Relaxed structures from a DFT study of these cases:
- interstitial He in Pt (Fm-3m)
- a neutral Pt vacancy in Pt (Fm-3m)
- He trapped at a vacancy in Pt (Fm-3m)
- He migration by the interstitial mechanism in Pt (Fm-3m)

They can include metastable forms, forms that only their symmetry keeps from distorting, and reference structures, such as a clean host or a free molecule. Many lattices were held, and may come from another functional. Learned potentials proposed many of the starting structures, and made any amorphous part.

A supercell (1 He and 108 Pt atoms), relaxed in r2SCAN:
109
Lattice="0 0 11.8328 11.8328 0 0 0 11.8328 0" pbc="T T T"
Pt 0.012 0.013 0.011
Pt 3.927 0.021 0.019
Pt 0.017 3.931 0.015
Pt 3.924 3.923 0.024
He 2.02 1.996 1.969
Pt 4.15 1.971 1.977
Pt 7.894 1.973 1.972
Pt 11.674 1.97 1.97
Pt 5.955 3.977 1.973
Pt 9.837 3.972 1.971
Pt 1.966 4.137 1.975
Pt 3.975 5.95 1.973
Pt 7.891 5.934 1.971
Pt 11.801 5.955 1.972
Pt 1.972 7.892 1.972
Pt 5.933 7.89 1.971
Pt 9.844 7.89 1.971
Pt 3.972 9.836 1.972
Pt 7.89 9.844 1.971
Pt 11.803 9.83 1.971
Pt 1.967 11.663 1.972
Pt 5.957 11.8 1.973
Pt 9.834 11.806 1.971
Pt 0.015 0.015 3.931
Pt 3.93 0.018 3.928
Pt 0.018 3.932 3.93
Pt 3.929 3.928 3.927
Pt 5.958 1.973 3.98
Pt 9.836 1.973 3.971
Pt 7.894 3.955 3.953
Pt 5.917 5.916 3.954
Pt 9.863 5.918 3.953
Pt 1.973 5.954 3.977
Pt 3.955 7.892 3.952
Pt 7.888 7.889 3.954
Pt 11.824 7.892 3.954
Pt 1.973 9.833 3.973
Pt 5.917 9.863 3.954
Pt 9.862 9.862 3.954
Pt 7.894 11.823 3.954
Pt 1.969 1.971 4.124
Pt 3.975 1.973 5.947
Pt 7.892 1.973 5.934
Pt 11.804 1.973 5.949
Pt 1.974 3.975 5.948
Pt 5.917 3.955 5.916
Pt 9.864 3.955 5.915
Pt 3.956 5.915 5.915
Pt 7.89 5.921 5.92
Pt 11.824 5.918 5.917
Pt 1.974 7.891 5.933
Pt 5.92 7.889 5.92
Pt 9.857 7.889 5.92
Pt 3.955 9.863 5.915
Pt 7.889 9.856 5.92
Pt 11.824 9.861 5.916
Pt 1.973 11.804 5.949
Pt 5.918 11.823 5.917
Pt 9.862 11.823 5.915
Pt 1.972 1.972 7.889
Pt 5.933 1.973 7.89
Pt 9.844 1.973 7.887
Pt 3.954 3.952 7.891
Pt 7.888 3.955 7.888
Pt 11.825 3.955 7.888
Pt 1.974 5.933 7.889
Pt 5.92 5.92 7.89
Pt 9.857 5.921 7.888
Pt 3.956 7.888 7.888
Pt 7.887 7.888 7.888
Pt 11.824 7.889 7.889
Pt 1.974 9.844 7.888
Pt 5.92 9.857 7.889
Pt 9.856 9.856 7.887
Pt 3.954 11.825 7.89
Pt 7.888 11.822 7.889
Pt 11.824 11.823 7.887
Pt 3.972 1.972 9.834
Pt 7.889 1.973 9.844
Pt 11.8 1.972 9.825
Pt 1.972 3.973 9.831
Pt 1.973 7.889 9.845
Pt 1.972 11.802 9.827
Pt 5.914 3.954 9.864
Pt 9.861 3.955 9.86
Pt 3.954 5.914 9.864
Pt 7.888 5.92 9.856
Pt 11.824 5.916 9.861
Pt 5.919 7.888 9.857
Pt 9.856 7.888 9.855
Pt 3.954 9.862 9.863
Pt 7.887 9.857 9.856
Pt 11.823 9.861 9.859
Pt 5.915 11.824 9.862
Pt 9.86 11.823 9.859
Pt 1.963 1.968 11.65
Pt 5.953 1.972 11.803
Pt 9.834 1.973 11.804
Pt 7.892 3.954 11.824
Pt 5.915 5.915 11.823
Pt 9.862 5.917 11.822
Pt 1.972 5.951 11.804
Pt 3.953 7.891 11.825
Pt 7.888 7.889 11.821
Pt 11.823 7.891 11.822
Pt 1.972 9.833 11.804
Pt 5.915 9.863 11.823
Pt 9.861 9.862 11.821
Pt 7.892 11.824 11.822

A supercell (1 He and 108 Pt atoms), relaxed in r2SCAN:
109
Lattice="0 0 11.8328 11.8328 0 0 0 11.8328 0" pbc="T T T"
Pt 0.022 0.034 0.023
Pt 3.922 0.015 0.005
Pt 0.025 3.908 0.026
Pt 3.919 3.93 0.007
He 1.846 1.988 1.85
Pt 4.064 1.971 1.978
Pt 7.867 1.972 1.967
Pt 11.59 1.969 1.993
Pt 5.926 3.968 1.968
Pt 9.807 3.979 1.968
Pt 1.985 4.129 1.986
Pt 7.88 5.933 1.961
Pt 11.802 5.94 1.967
Pt 3.972 5.958 1.968
Pt 1.967 7.891 1.967
Pt 5.93 7.889 1.961
Pt 9.843 7.889 1.96
Pt 3.97 9.825 1.968
Pt 7.88 9.843 1.96
Pt 11.803 9.841 1.967
Pt 1.984 11.664 1.984
Pt 5.927 11.808 1.967
Pt 9.805 11.797 1.968
Pt 0.005 0.015 3.922
Pt 3.934 0.003 3.935
Pt 0.007 3.929 3.92
Pt 3.933 3.942 3.933
Pt 7.872 3.958 3.948
Pt 5.914 5.922 3.948
Pt 9.855 5.917 3.945
Pt 7.887 7.888 3.946
Pt 11.816 7.89 3.943
Pt 5.914 9.855 3.948
Pt 9.854 9.861 3.945
Pt 7.871 11.819 3.948
Pt 5.933 1.972 3.966
Pt 9.796 1.972 3.98
Pt 1.968 5.957 3.973
Pt 3.952 7.89 3.952
Pt 1.968 9.825 3.97
Pt 1.979 1.97 4.067
Pt 3.966 1.972 5.934
Pt 7.878 1.973 5.931
Pt 11.805 1.973 5.921
Pt 1.968 3.968 5.927
Pt 5.912 3.958 5.912
Pt 9.854 3.955 5.909
Pt 3.949 5.922 5.914
Pt 7.887 5.923 5.917
Pt 11.817 5.915 5.907
Pt 1.962 7.89 5.93
Pt 5.92 7.888 5.919
Pt 9.854 7.888 5.914
Pt 3.949 9.855 5.914
Pt 7.886 9.853 5.917
Pt 11.816 9.863 5.907
Pt 1.967 11.808 5.929
Pt 5.913 11.819 5.912
Pt 9.852 11.823 5.909
Pt 1.967 1.972 7.869
Pt 5.93 1.973 7.878
Pt 9.84 1.972 7.88
Pt 11.818 3.949 7.874
Pt 3.948 3.959 7.872
Pt 7.885 3.957 7.885
Pt 1.961 5.933 7.88
Pt 5.918 5.923 7.886
Pt 9.855 5.918 7.886
Pt 3.947 7.888 7.886
Pt 7.889 7.887 7.888
Pt 11.813 7.888 7.886
Pt 1.96 9.843 7.88
Pt 5.918 9.853 7.885
Pt 9.854 9.858 7.886
Pt 3.949 11.818 7.872
Pt 7.885 11.821 7.885
Pt 11.817 11.827 7.873
Pt 3.98 1.972 9.796
Pt 7.878 1.972 9.841
Pt 11.797 1.972 9.817
Pt 1.967 3.979 9.808
Pt 1.96 7.889 9.843
Pt 1.967 11.797 9.805
Pt 5.908 3.955 9.854
Pt 9.859 3.95 9.86
Pt 3.945 5.918 9.854
Pt 7.886 5.918 9.855
Pt 11.818 5.909 9.861
Pt 5.915 7.888 9.853
Pt 9.857 7.888 9.857
Pt 3.946 9.86 9.853
Pt 7.886 9.858 9.854
Pt 11.817 9.868 9.861
Pt 5.909 11.822 9.852
Pt 9.858 11.826 9.859
Pt 1.991 1.969 11.591
Pt 5.919 1.973 11.805
Pt 9.815 1.972 11.797
Pt 7.872 3.95 11.818
Pt 1.966 5.941 11.802
Pt 5.907 5.915 11.816
Pt 9.861 5.909 11.818
Pt 3.943 7.89 11.816
Pt 7.886 7.888 11.813
Pt 11.822 7.89 11.822
Pt 1.967 9.841 11.803
Pt 5.907 9.862 11.815
Pt 9.86 9.868 11.818
Pt 7.872 11.827 11.817

A supercell (1 He and 108 Pt atoms), relaxed in r2SCAN:
109
Lattice="0 0 11.8328 11.8328 0 0 0 11.8328 0" pbc="T T T"
Pt 0.015 0.015 0.001
Pt 9.868 1.975 0
Pt 7.886 3.943 0.003
Pt 5.895 5.894 0.005
Pt 3.943 7.886 0.003
Pt 7.878 7.877 0.005
Pt 1.975 9.868 -0.001
Pt 9.869 9.868 0.005
Pt 2.003 0.03 1.973
Pt 9.881 0.01 1.974
Pt 4.237 1.699 1.972
Pt 0.03 2.004 1.974
Pt 7.9 1.965 1.973
He 2.847 2.843 1.977
Pt 5.889 3.912 1.973
Pt 9.861 3.955 1.973
Pt 1.701 4.234 1.971
Pt 3.912 5.887 1.973
Pt 7.869 5.903 1.974
Pt 11.735 6.031 1.974
Pt 1.966 7.9 1.973
Pt 5.904 7.867 1.974
Pt 9.84 7.907 1.974
Pt 7.909 9.839 1.974
Pt 0.012 9.881 1.974
Pt 3.956 9.861 1.973
Pt 6.033 11.733 1.974
Pt 0.015 0.015 3.946
Pt 9.869 1.975 3.947
Pt 7.886 3.942 3.943
Pt 5.895 5.894 3.942
Pt 3.943 7.885 3.943
Pt 7.878 7.877 3.943
Pt 1.976 9.869 3.946
Pt 9.869 9.868 3.944
Pt 1.962 1.961 4.031
Pt 5.965 1.958 4
Pt 3.932 3.931 3.984
Pt 11.795 3.958 3.994
Pt 9.836 5.928 3.96
Pt 1.959 5.964 4
Pt 11.823 7.92 3.963
Pt 5.928 9.835 3.96
Pt 3.959 11.795 3.994
Pt 7.92 11.822 3.963
Pt 3.953 1.966 5.931
Pt 7.903 1.97 5.931
Pt 11.812 1.967 5.947
Pt 5.926 3.948 5.934
Pt 1.965 3.953 5.931
Pt 9.848 3.952 5.928
Pt 3.949 5.926 5.934
Pt 7.879 5.919 5.916
Pt 11.818 5.933 5.933
Pt 1.971 7.902 5.931
Pt 5.919 7.879 5.916
Pt 9.851 7.894 5.919
Pt 3.952 9.848 5.928
Pt 7.894 9.85 5.919
Pt 11.827 9.865 5.919
Pt 1.968 11.812 5.947
Pt 5.933 11.817 5.933
Pt 9.865 11.826 5.919
Pt 1.971 1.971 7.889
Pt 5.923 1.97 7.889
Pt 9.851 1.969 7.889
Pt 3.945 3.945 7.889
Pt 7.892 3.953 7.889
Pt 11.827 3.952 7.889
Pt 1.97 5.923 7.889
Pt 5.921 5.921 7.891
Pt 9.851 5.927 7.89
Pt 3.952 7.892 7.89
Pt 7.887 7.887 7.891
Pt 11.823 7.895 7.89
Pt 1.97 9.851 7.889
Pt 5.926 9.851 7.89
Pt 9.855 9.854 7.891
Pt 3.952 11.827 7.889
Pt 7.895 11.822 7.89
Pt 11.821 11.821 7.89
Pt 3.953 1.966 9.847
Pt 7.903 1.97 9.847
Pt 11.812 1.967 9.832
Pt 5.926 3.949 9.845
Pt 1.965 3.953 9.847
Pt 3.949 5.926 9.846
Pt 11.818 5.933 9.846
Pt 1.97 7.903 9.848
Pt 1.967 11.813 9.832
Pt 5.933 11.818 9.845
Pt 9.848 3.952 9.851
Pt 7.88 5.92 9.865
Pt 5.92 7.88 9.865
Pt 9.851 7.894 9.863
Pt 3.952 9.848 9.851
Pt 7.894 9.851 9.863
Pt 11.826 9.865 9.861
Pt 9.865 11.826 9.861
Pt 1.96 1.961 11.749
Pt 5.966 1.959 11.777
Pt 3.931 3.931 11.796
Pt 11.794 3.958 11.784
Pt 9.836 5.928 11.821
Pt 1.959 5.965 11.778
Pt 11.823 7.919 11.818
Pt 5.928 9.835 11.821
Pt 3.959 11.795 11.783
Pt 7.92 11.822 11.818

A supercell (1 He and 108 Pt atoms), relaxed in r2SCAN:
109
Lattice="0 0 11.8328 11.8328 0 0 0 11.8328 0" pbc="T T T"
Pt 2.034 1.969 0.002
Pt 5.917 1.974 0
Pt 9.801 1.971 0.003
Pt 0.001 3.912 0.035
Pt 1.971 5.91 0.004
Pt 9.861 5.911 0.004
He 0.002 0.979 0.994
Pt -0.001 9.891 1.941
Pt 2.037 -0.001 1.973
Pt 5.917 -0.001 1.975
Pt 9.798 0 1.973
Pt 3.96 1.98 1.981
Pt 7.873 1.98 1.982
Pt 2.025 3.986 1.988
Pt 5.916 3.952 1.979
Pt 9.806 3.988 1.988
Pt 0 5.921 1.983
Pt 3.957 5.929 1.979
Pt 7.876 5.931 1.978
Pt 1.971 7.893 1.971
Pt 5.917 7.882 1.979
Pt 9.862 7.894 1.971
Pt 3.969 9.845 1.978
Pt 7.865 9.846 1.978
Pt 11.831 2.256 2.257
Pt 0 0.033 3.914
Pt 0 7.909 3.934
Pt 1.971 9.879 3.927
Pt 9.862 9.879 3.928
Pt 2.025 1.986 3.988
Pt 5.916 1.978 3.954
Pt 9.806 1.986 3.99
Pt 3.959 3.96 3.962
Pt 7.872 3.961 3.962
Pt 1.987 5.944 3.957
Pt 5.916 5.925 3.957
Pt 9.845 5.945 3.957
Pt 3.944 7.895 3.951
Pt 7.889 7.895 3.951
Pt 5.916 9.852 3.955
Pt 3.968 11.828 3.961
Pt 7.864 11.828 3.962
Pt 11.832 4.052 4.053
Pt 1.972 0.003 5.912
Pt 9.861 0.002 5.913
Pt -0.001 1.981 5.922
Pt 3.956 1.978 5.931
Pt 7.876 1.977 5.933
Pt 1.987 3.955 5.946
Pt 5.916 3.955 5.927
Pt 9.845 3.955 5.946
Pt 0 5.937 5.938
Pt 3.943 5.925 5.926
Pt 7.888 5.924 5.926
Pt 1.969 7.898 5.909
Pt 5.916 7.886 5.921
Pt 9.863 7.898 5.909
Pt 0 9.873 5.897
Pt 3.943 9.856 5.911
Pt 7.889 9.856 5.911
Pt 5.916 11.828 5.925
Pt 1.971 1.97 7.895
Pt 5.916 1.978 7.884
Pt 9.862 1.969 7.896
Pt 0 3.932 7.911
Pt 3.943 3.949 7.897
Pt 7.889 3.949 7.897
Pt 1.969 5.907 7.9
Pt 5.916 5.918 7.888
Pt 9.863 5.907 7.9
Pt 0 7.868 7.87
Pt 3.944 7.88 7.882
Pt 7.889 7.88 7.882
Pt 5.917 9.85 7.881
Pt 1.987 9.85 7.862
Pt 9.846 9.85 7.862
Pt 0 11.824 7.884
Pt 3.957 11.828 7.876
Pt 7.877 11.828 7.877
Pt 3.968 1.976 9.847
Pt 7.867 1.977 9.848
Pt 0 9.754 9.754
Pt 3.961 9.844 9.846
Pt 7.873 9.845 9.847
Pt 2.027 11.818 9.818
Pt 9.808 11.819 9.819
Pt 0 1.939 9.893
Pt 1.971 3.925 9.881
Pt 9.862 3.926 9.881
Pt 5.916 3.953 9.854
Pt 0 5.895 9.875
Pt 3.943 5.909 9.857
Pt 7.889 5.91 9.857
Pt 1.987 7.86 9.852
Pt 5.917 7.88 9.851
Pt 9.846 7.86 9.852
Pt 5.917 11.828 9.854
Pt 0.003 11.549 11.55
Pt 3.967 3.959 11.83
Pt 7.865 3.959 11.83
Pt 5.916 5.924 11.829
Pt 0 7.883 11.826
Pt 3.957 7.875 11.829
Pt 7.876 7.876 11.829
Pt 2.027 9.816 11.82
Pt 9.808 9.818 11.82
Pt 5.917 9.853 11.829
Pt 3.96 11.824 11.826
Pt 7.874 11.825 11.827

A supercell (1 He and 107 Pt atoms), relaxed in r2SCAN:
108
Lattice="0 0 11.8328 11.8328 0 0 0 11.8328 0" pbc="T T T"
Pt 7.906 -0.001 0
Pt 9.891 1.939 0
Pt 5.916 1.971 -0.001
Pt 0 3.924 -0.001
Pt 3.955 3.954 0
Pt 7.878 3.954 0
Pt 1.971 5.914 0
Pt 5.916 5.916 0.001
Pt 9.861 5.914 0
Pt 0 7.903 0
Pt 3.955 7.877 -0.001
Pt 7.878 7.877 0.001
Pt 1.942 9.889 -0.001
Pt 5.916 9.861 -0.001
Pt 9.891 9.889 0
He 0 11.831 -0.001
Pt 0 1.939 1.94
Pt 0 9.889 1.941
Pt 1.942 11.83 1.94
Pt 9.891 11.831 1.941
Pt 5.917 0 1.971
Pt 3.929 1.96 1.96
Pt 7.904 1.96 1.96
Pt 1.96 3.927 1.96
Pt 5.916 3.937 1.976
Pt 9.872 3.927 1.96
Pt 0 5.914 1.972
Pt 3.937 5.916 1.976
Pt 7.895 5.916 1.976
Pt 1.961 7.902 1.96
Pt 5.916 7.895 1.976
Pt 9.872 7.902 1.961
Pt 3.929 9.871 1.96
Pt 7.904 9.872 1.961
Pt 1.961 1.96 3.928
Pt 5.916 1.976 3.937
Pt 9.872 1.96 3.928
Pt 3.937 3.937 3.937
Pt 7.895 3.937 3.937
Pt 1.976 5.915 3.937
Pt 5.916 5.916 3.943
Pt 9.856 5.916 3.938
Pt 3.937 7.895 3.937
Pt 7.895 7.895 3.938
Pt 1.961 9.871 3.928
Pt 5.917 9.857 3.938
Pt 9.872 9.871 3.929
Pt 0.001 11.831 3.926
Pt 3.956 0 3.954
Pt 7.878 0 3.955
Pt 0 3.954 3.954
Pt 0 7.877 3.955
Pt 1.972 0 5.915
Pt 5.917 0.001 5.916
Pt 9.861 0 5.916
Pt 0 1.971 5.915
Pt 3.938 1.976 5.916
Pt 7.895 1.976 5.916
Pt 1.976 3.938 5.916
Pt 5.916 3.944 5.917
Pt 9.857 3.938 5.916
Pt 0 5.916 5.916
Pt 3.943 5.917 5.917
Pt 7.889 5.917 5.917
Pt 1.976 7.895 5.916
Pt 5.916 7.89 5.917
Pt 9.857 7.895 5.916
Pt 0 9.861 5.916
Pt 3.938 9.857 5.916
Pt 7.895 9.857 5.917
Pt 3.955 0 7.877
Pt 7.877 0 7.877
Pt 1.961 1.96 7.903
Pt 5.917 1.977 7.895
Pt 9.872 1.96 7.903
Pt 3.937 3.937 7.896
Pt 7.896 3.938 7.896
Pt 0 3.954 7.877
Pt 1.976 5.916 7.895
Pt 5.917 5.917 7.89
Pt 9.857 5.916 7.895
Pt 0 7.876 7.877
Pt 3.937 7.896 7.895
Pt 7.896 7.896 7.896
Pt 1.96 9.871 7.903
Pt 5.916 9.857 7.895
Pt 9.871 9.871 7.904
Pt 0 11.831 7.904
Pt 5.916 0 9.861
Pt 0 1.94 9.89
Pt 3.929 1.96 9.871
Pt 7.904 1.96 9.872
Pt 1.961 3.927 9.872
Pt 5.917 3.938 9.857
Pt 9.872 3.927 9.872
Pt 0 5.914 9.861
Pt 3.938 5.916 9.857
Pt 7.895 5.916 9.858
Pt 1.961 7.902 9.872
Pt 5.917 7.895 9.857
Pt 9.872 7.902 9.872
Pt 0 9.889 9.891
Pt 3.929 9.872 9.871
Pt 7.904 9.872 9.872
Pt 1.942 11.831 9.89
Pt 9.891 11.831 9.89
Pt 3.927 -0.001 11.831
Pt 1.941 1.939 11.831
